DFT results

r2SCAN with the coupling to phonons run on Hf3ZrC4 in Pm-3m, #221 finished: Sommerfeld constant γ from r2SCAN = 2.69 mJ/(mol K²)
a fit to the RPA's screening (on r2SCAN's bands) run on BeSiAsP in Pmm2, #25 finished: range-separation parameter μ = 1.26 Å⁻¹
Boltzmann equation in PET-MAD, on a structure that the potential relaxed and DFT didn't run on Cu2SnO3 in Cm, #8, temperature: 300 finished: proportion of lattice thermal conductivity due to interband phonon tunnelling at 300 K (Boltzmann transport, machine-learned interatomic potential) = 9.51 %, 4-phonon scattering normalised by total scattering for heat-transporting modes at 300 K (phonon Boltzmann equation, MLFF) = 16.6 %, Λ at κ_cum/κL = 0.5 (MLP-based phonon BTE, 300 K) = 20.4 nm, phonon thermal conductivity along a at 300 K from the BTE with MLIP force constants = 2.26 W/(m K), bb component of the lattice thermal conductivity tensor at 300 K (BTE with MLIP force constants) = 1.54 W/(m K), lattice contribution to the c-axis thermal conductivity at 300 K from Boltzmann transport theory with a machine learning potential (MLP) = 4.01 W/(m K)
DFT-HSE06 run on Al2Si7C7N2 in P3m1, #156 finished: calculated direct gap Eg^dir = 2.47 eV
DFT-r2SCAN run on K2Ta4O11 in R-3c, #167, spin polarisation off finished: formation energy from the elements = -3.02 eV atom⁻¹
r2SCAN+rVV10 run on HgGeSe3 in P2221, (310) surface finished: surface energy = 0.42 J/m²
DFT-HSE06 run on Li3Nb3MoRu4Ge4 in R3m, #160 finished: calculated band-gap energy = 0.60 eV
ensemble Monte Carlo (on r2SCAN's valleys corrected by HSE06) run on Ca2MgTe3 in P2/m, #10 (remark: still rising where the simulation ends) finished: peak drift velocity vp of electrons = 0.96 10⁷ cm/s
r2SCAN+rVV10 run on BaMgBi2 in I4/mmm, (118) surface finished: vacuum work function = 3.44 eV
DFT-r2SCAN run on Ta3Be2GaC in F-43m, #216 finished: net magnetic moment μ = 0.00 μB/atom
DFT-r2SCAN run on Ag2Se in I4132, #214, (100) facet finished: surface energy = 0.33 J/m²
Ziman's formula (on r2SCAN's electron-phonon coupling, with PBEsol's spin-orbit correction) run on Hf6Al7 in R-3m, #166 finished: phonon-limited TCR at 300 K = 0.365 % per K
r2SCAN+U run on Ni11Ge2O16 in P-1, #2 (remark: the magnetic order is undecided) finished: largest atom-resolved magnetic moment = 1.70 μB, net magnetization = 0.50 T, ferromagnetic stabilization energy relative to the lowest competing magnetic order = -38 meV per magnetic atom
r2SCAN+rVV10 run on Cd4Te3Se in P-43m finished: formation energy from the elements = -0.56 eV atom⁻¹
DFT-PBEsol run on Sc3GaB in Pm-3m, #221 finished: cell volume per atom = 19.1 A^3/atom
DFT-r2SCAN run on TaMo3 in Immm, #71 finished: formation energy from the elements = -0.13 eV atom⁻¹
rev-vdW-DF2 run on Bi2(CO3)3 in Cm, #8 finished: density = 6.11 g/cm³, energy above the convex hull of competing phases = 25 meV per atom
DFT-HSE06 run on Sr2Al3O6 in I-43m, #217 finished: calculated band-gap energy = 1.16 eV
r2SCAN+rVV10 run on Sn2SbAs3 in I4/mmm, #139, (110) facet finished: vacuum work function = 4.29 eV
r2SCAN+U run on CuNi4O8 in Cm, #8 (remark: the magnetic order is undecided) finished: largest atom-resolved magnetic moment = 1.61 μB, net magnetization = 0.09 T, ferromagnetic stabilization energy relative to the lowest competing magnetic order = -38 meV per magnetic atom
DFT-r2SCAN run on RbNaAu4 in F-43m, #216 finished: cell volume per atom = 22.0 A^3/atom
DFT-r2SCAN run on KBa3Zr2Nb2O12 in P-4m2 finished: cell volume per atom = 14.1 A^3/atom
DFT-r2SCAN run on BaLaNbVO6 in P-421m, #113 finished: calculated band-gap energy = 0.00 eV
DFT-HSE06 run on MgCdZn2Se4 in I-42m, #121 finished: calculated direct gap Eg^dir = 2.43 eV